Relaxed structures from a DFT study of Mo(C6H6)2 adsorbed on diamond(100)-(2×1), with one H on each dimer atom

They can include metastable forms and reference structures, such as a clean host or a free molecule. Learned potentials proposed many of the starting structures, and made any amorphous part.

A slab (C140H44Mo), relaxed in r2SCAN+rVV10 with the first 64 atoms held:
185
Lattice="10.0616 0 0 0 10.0616 0 0 0 29" pbc="T T F"
H 0 0.053 5.001
H 2.515 0.054 5
H 5.031 0.055 5
H 7.546 0.054 5
H 0 2.539 5.028
H 2.516 2.54 5.028
H 5.031 2.541 5.029
H 7.546 2.54 5.028
H 0 5.085 5
H 2.516 5.085 5
H 5.031 5.085 5.001
H 7.546 5.085 5
H 0 7.57 5.028
H 2.517 7.57 5.029
H 5.031 7.57 5.028
H 7.545 7.57 5.029
C 0 0.473 6.012
C 2.515 0.473 6.011
C 5.031 0.474 6.012
C 7.546 0.473 6.011
C 0 2.096 6.029
C 2.515 2.097 6.029
C 5.031 2.097 6.03
C 7.546 2.097 6.029
C 0 5.504 6.012
C 2.515 5.504 6.012
C 5.031 5.504 6.012
C 7.546 5.504 6.012
C 0 7.127 6.03
C 2.516 7.127 6.03
C 5.031 7.127 6.029
C 7.546 7.127 6.03
C 1.258 0.11 6.818
C 3.773 0.11 6.818
C 6.288 0.11 6.818
C 8.804 0.11 6.818
C 1.258 2.446 6.843
C 3.773 2.446 6.844
C 6.289 2.446 6.844
C 8.804 2.446 6.843
C 1.258 5.141 6.818
C 3.773 5.141 6.819
C 6.288 5.141 6.819
C 8.804 5.141 6.818
C 1.258 7.477 6.843
C 3.774 7.477 6.843
C 6.288 7.477 6.843
C 8.804 7.477 6.843
C 1.258 3.808 7.638
C 3.773 3.808 7.638
C 6.289 3.808 7.638
C 8.804 3.808 7.638
C 1.258 8.839 7.638
C 3.773 8.839 7.638
C 6.288 8.839 7.638
C 8.804 8.839 7.638
C 1.258 1.258 7.823
C 3.773 1.258 7.823
C 6.288 1.258 7.823
C 8.804 1.258 7.823
C 1.258 6.289 7.823
C 3.773 6.289 7.824
C 6.288 6.289 7.824
C 8.804 6.289 7.823
C 0 3.809 8.563
C 2.515 3.809 8.563
C 5.031 3.809 8.563
C 7.546 3.809 8.563
C 0 8.839 8.563
C 2.515 8.839 8.563
C 5.031 8.839 8.563
C 7.546 8.839 8.563
C 0 1.261 8.675
C 2.515 1.261 8.675
C 5.031 1.261 8.675
C 7.546 1.261 8.675
C 0 6.292 8.675
C 2.515 6.292 8.675
C 5.031 6.292 8.675
C 7.546 6.292 8.675
C 0 2.556 9.457
C 2.515 2.556 9.457
C 5.031 2.556 9.457
C 7.546 2.556 9.457
C 0 7.586 9.456
C 2.515 7.586 9.456
C 5.031 7.587 9.456
C 7.546 7.586 9.456
C 0 0.008 9.568
C 2.515 0.008 9.568
C 5.031 0.008 9.568
C 7.546 0.008 9.568
C 0 5.039 9.569
C 2.515 5.039 9.569
C 5.031 5.039 9.569
C 7.546 5.039 9.569
C 1.258 2.558 10.308
C 3.773 2.558 10.308
C 6.289 2.558 10.308
C 8.804 2.558 10.308
C 1.258 7.589 10.308
C 3.773 7.59 10.307
C 6.289 7.59 10.307
C 8.804 7.589 10.308
C 1.258 0.009 10.493
C 3.773 0.009 10.493
C 6.288 0.009 10.493
C 8.804 0.009 10.493
C 1.258 5.04 10.495
C 3.773 5.04 10.495
C 6.288 5.04 10.495
C 8.804 5.04 10.495
C 1.258 1.37 11.289
C 3.773 1.371 11.287
C 6.288 1.37 11.288
C 8.804 1.37 11.289
C 1.258 3.707 11.314
C 3.773 3.707 11.313
C 6.288 3.707 11.313
C 8.804 3.707 11.314
C 1.258 6.402 11.29
C 3.773 6.403 11.29
C 6.288 6.403 11.289
C 8.804 6.402 11.29
C 1.258 8.738 11.312
C 3.773 8.738 11.311
C 6.288 8.738 11.311
C 8.803 8.738 11.312
C 0 1.72 12.102
C 2.516 1.72 12.102
C 5.03 1.719 12.101
C 7.545 1.72 12.102
C 0 3.344 12.12
C 2.516 3.343 12.12
C 5.031 3.342 12.12
C 7.546 3.343 12.12
C 0 6.753 12.102
C 2.516 6.755 12.103
C 5.031 6.756 12.103
C 7.546 6.754 12.102
C 0 8.376 12.118
C 2.516 8.377 12.117
C 5.031 8.378 12.118
C 7.546 8.377 12.118
H 0 1.279 13.105
H 2.518 1.275 13.103
H 5.03 1.273 13.1
H 7.543 1.276 13.104
H 0 3.763 13.131
H 2.516 3.764 13.131
H 5.031 3.763 13.131
H 7.546 3.764 13.131
H 0 6.312 13.105
H 2.517 6.316 13.107
H 5.031 6.319 13.107
H 7.544 6.314 13.106
H 0 8.797 13.13
H 2.52 8.799 13.127
H 5.03 8.798 13.126
H 7.542 8.797 13.129
C 4.133 0.15 15.618
C 5.545 0.279 15.619
H 3.508 1.036 15.587
H 5.999 1.263 15.588
C 4.356 7.768 15.721
C 5.767 7.897 15.721
H 2.459 8.827 15.679
C 3.538 8.925 15.67
C 6.362 9.183 15.671
H 7.441 9.282 15.68
H 3.901 6.785 15.767
H 6.393 7.012 15.765
Mo 4.942 9.13 17.448
H 3.609 1.265 19.117
H 6.108 1.35 19.128
C 4.182 0.347 19.172
C 5.598 0.396 19.178
H 2.432 9.122 19.206
C 3.515 9.16 19.222
C 6.347 9.256 19.236
H 7.43 9.292 19.23
H 3.755 7.003 19.308
H 6.254 7.088 19.32
C 4.265 7.958 19.28
C 5.681 8.007 19.287

A slab (C140H44Mo), relaxed in r2SCAN+rVV10 with the first 64 atoms held:
185
Lattice="10.0616 0 0 0 10.0616 0 0 0 29" pbc="T T F"
H 0 0.053 5.001
H 2.515 0.054 5
H 5.031 0.055 5
H 7.546 0.054 5
H 0 2.539 5.028
H 2.516 2.54 5.028
H 5.031 2.541 5.029
H 7.546 2.54 5.028
H 0 5.085 5
H 2.516 5.085 5
H 5.031 5.085 5.001
H 7.546 5.085 5
H 0 7.57 5.028
H 2.517 7.57 5.029
H 5.031 7.57 5.028
H 7.545 7.57 5.029
C 0 0.473 6.012
C 2.515 0.473 6.011
C 5.031 0.474 6.012
C 7.546 0.473 6.011
C 0 2.096 6.029
C 2.515 2.097 6.029
C 5.031 2.097 6.03
C 7.546 2.097 6.029
C 0 5.504 6.012
C 2.515 5.504 6.012
C 5.031 5.504 6.012
C 7.546 5.504 6.012
C 0 7.127 6.03
C 2.516 7.127 6.03
C 5.031 7.127 6.029
C 7.546 7.127 6.03
C 1.258 0.11 6.818
C 3.773 0.11 6.818
C 6.288 0.11 6.818
C 8.804 0.11 6.818
C 1.258 2.446 6.843
C 3.773 2.446 6.844
C 6.289 2.446 6.844
C 8.804 2.446 6.843
C 1.258 5.141 6.818
C 3.773 5.141 6.819
C 6.288 5.141 6.819
C 8.804 5.141 6.818
C 1.258 7.477 6.843
C 3.774 7.477 6.843
C 6.288 7.477 6.843
C 8.804 7.477 6.843
C 1.258 3.808 7.638
C 3.773 3.808 7.638
C 6.289 3.808 7.638
C 8.804 3.808 7.638
C 1.258 8.839 7.638
C 3.773 8.839 7.638
C 6.288 8.839 7.638
C 8.804 8.839 7.638
C 1.258 1.258 7.823
C 3.773 1.258 7.823
C 6.288 1.258 7.823
C 8.804 1.258 7.823
C 1.258 6.289 7.823
C 3.773 6.289 7.824
C 6.288 6.289 7.824
C 8.804 6.289 7.823
C 0 3.809 8.563
C 2.516 3.809 8.564
C 5.031 3.808 8.564
C 7.546 3.809 8.563
C 0 8.839 8.563
C 2.516 8.839 8.563
C 5.031 8.839 8.563
C 7.546 8.839 8.563
C 0 1.261 8.675
C 2.515 1.261 8.675
C 5.031 1.261 8.675
C 7.546 1.261 8.675
C 0 6.292 8.675
C 2.515 6.292 8.675
C 5.031 6.292 8.675
C 7.546 6.292 8.675
C 0 2.556 9.456
C 2.515 2.556 9.457
C 5.031 2.555 9.457
C 7.546 2.556 9.457
C 0 7.587 9.456
C 2.515 7.587 9.456
C 5.031 7.586 9.457
C 7.546 7.587 9.456
C 0 0.008 9.568
C 2.515 0.008 9.568
C 5.031 0.008 9.569
C 7.546 0.008 9.568
C 0 5.039 9.569
C 2.515 5.039 9.569
C 5.031 5.039 9.569
C 7.546 5.039 9.569
C 1.258 2.558 10.308
C 3.773 2.558 10.309
C 6.289 2.558 10.309
C 8.804 2.558 10.308
C 1.258 7.589 10.307
C 3.773 7.589 10.308
C 6.288 7.589 10.308
C 8.803 7.589 10.307
C 1.258 0.009 10.493
C 3.773 0.009 10.494
C 6.288 0.009 10.494
C 8.804 0.008 10.493
C 1.258 5.04 10.495
C 3.773 5.04 10.495
C 6.289 5.04 10.495
C 8.804 5.04 10.494
C 1.258 1.37 11.288
C 3.773 1.37 11.289
C 6.289 1.37 11.289
C 8.804 1.37 11.288
C 1.258 3.707 11.313
C 3.773 3.707 11.314
C 6.289 3.707 11.314
C 8.804 3.707 11.313
C 1.257 6.403 11.289
C 3.773 6.402 11.29
C 6.289 6.402 11.29
C 8.804 6.403 11.288
C 1.257 8.738 11.311
C 3.773 8.738 11.312
C 6.289 8.738 11.313
C 8.804 8.738 11.311
C 0 1.719 12.102
C 2.515 1.72 12.102
C 5.031 1.72 12.102
C 7.547 1.72 12.103
C 0 3.343 12.12
C 2.515 3.343 12.12
C 5.031 3.344 12.12
C 7.547 3.343 12.12
C 0 6.755 12.101
C 2.514 6.755 12.103
C 5.031 6.753 12.103
C 7.547 6.754 12.102
C 0 8.377 12.118
C 2.515 8.377 12.118
C 5.031 8.376 12.119
C 7.547 8.376 12.118
H 0.001 1.273 13.101
H 2.513 1.276 13.104
H 5.031 1.278 13.105
H 7.55 1.276 13.105
H 0 3.764 13.131
H 2.515 3.763 13.131
H 5.031 3.763 13.131
H 7.547 3.764 13.131
H 2.512 6.315 13.107
H 5.031 6.312 13.106
H 7.549 6.314 13.105
H 10.06 6.317 13.104
H -0.001 8.795 13.127
H 2.511 8.799 13.128
H 5.031 8.797 13.131
H 7.551 8.796 13.129
H 1.887 0.402 15.649
C 9.786 0.19 15.658
H 9.598 1.258 15.655
H 0.406 6.392 15.709
H 8.115 7.248 15.705
C 0.217 7.459 15.688
C 8.947 7.944 15.687
H 2.322 8 15.672
C 1.302 8.37 15.669
C 8.7 9.34 15.673
H 7.682 9.711 15.682
C 1.057 9.767 15.654
Mo 10.044 8.874 17.451
C 9.733 0.203 19.227
H 1.817 0.538 19.197
H 9.484 1.258 19.212
H 0.572 6.453 19.233
H 8.239 7.171 19.248
C 0.323 7.507 19.24
C 9.028 7.914 19.249
H 2.392 8.167 19.203
C 1.354 8.479 19.224
C 8.702 9.293 19.243
H 7.664 9.605 19.24
C 1.028 9.857 19.219
